PbMgSSe (R3m), at 2 GPa by PBEsol (remark: doubtful: the gap is so narrow that the bands may be crossed or inverted) -> theoretical lowest direct band-gap energy E_dir 0.779 eV